Compound & Case & Functional & Remark & Result \\
\hline
TMS-functionalized α-cristobalite SiO2(101) with 2.4 O-TMS and 2.4 OH per nm² & surface C atom (bonded to 3 H, and to C of the adsorbate; 1.1 Å below the adsorbate-free surface's top heavy atom) beside reacted EtCOOH (turned into C4H9O2 (with CH3 from the slab, on Si)), coverage 0.61 per nm² & PBEsol ΔSCF on r2SCAN+rVV10 geometries & its lab check passed, but had no case like this; one of several forms of this termination; other products may be lower & EB(C 1s) (adsorbate-free surface E_vac = 0, calibrated to one experimental line) 289.30 eV \\
bare Ir(111) slab & C atom (in C2H5; bonded to 2 H and C, and to Ir of the surface; one of 2 alike) of the adsorbed product of the step ZnEt* → Zn* + Et* (earlier: ZnEt2 dissociates at its bond to Et), coverage 0.98 per nm² & RPBE ΔSCF on r2SCAN+rVV10 geometries & its lab check passed, but had no case like this; the product may have lower forms & C 1s XPS peak position on a Fermi-referenced binding-energy scale calibrated with one measured line 283.05 eV \\
bare Mo(110) slab & C atom (bonded to 3 C, and to Mo of the surface) of intact adsorbed benzaldehyde, coverage 0.89 per nm² & RPBE ΔSCF on r2SCAN+rVV10 geometries & its lab check passed, but had no case like this & C 1s XPS peak position on a Fermi-referenced binding-energy scale calibrated with one measured line 284.55 eV \\
bare W(110) slab & C atom (bonded to 3 F and C; C-F 1.34 to 1.35 Å, C-C 1.51 Å) of intact adsorbed hexafluoroacetylacetone (enol), coverage 0.88 per nm² & PBEsol ΔSCF on r2SCAN+rVV10 geometries & its lab check passed, but had no case like this & C 1s XPS peak position on a Fermi-referenced binding-energy scale calibrated with one measured line 291.23 eV \\
bare Ru(0001) slab & C atom (bonded to H, N and C, and to Ru of the surface; one of 2 alike) of intact adsorbed pyridine, coverage 0.99 per nm² & PBEsol ΔSCF on r2SCAN+rVV10 geometries & its lab check passed, but had no case like this & C 1s XPS peak position on a Fermi-referenced binding-energy scale calibrated with one measured line 285.16 eV \\
clean m-HfO2(001) & C atom (bonded to H and 2 C) of intact adsorbed acetylacetone (enol), coverage 0.95 per nm² & HSE06 ΔSCF on r2SCAN+rVV10 geometries & its lab check passed, but had no case like this; the surface is metastable, as it has a lower form; at best metastable, as a reacted form is lower; a bond of the surface opens & EB(C 1s) (adsorbate-free surface E_vac = 0, calibrated to one experimental line) 289.45 eV \\
bare RuAl(110) surface & C atom (in C4F3; bonded to F and 2 C, and to Ru of the surface) of reacted hexafluorobutadiene (split into 3 × F (on Al and Ru) and C4F3 (on Al and Ru)), coverage 1.00 per nm² & PBEsol ΔSCF on r2SCAN+rVV10 geometries & its lab check passed, but had no case like this; other products may be lower & C 1s XPS peak position on a Fermi-referenced binding-energy scale calibrated with one measured line 286.44 eV \\
bare (100)-oriented silicon surface with asymmetric dimers in a primitive (2×2) pattern & C atom (bonded to 2 H and O, and to Si of the surface) of intact adsorbed HCHO, coverage 0.85 per nm² & r2SCAN ΔSCF on r2SCAN+rVV10 geometries & - & EB(C 1s) (adsorbate-free surface E_vac = 0, calibrated to one experimental line) 290.17 eV \\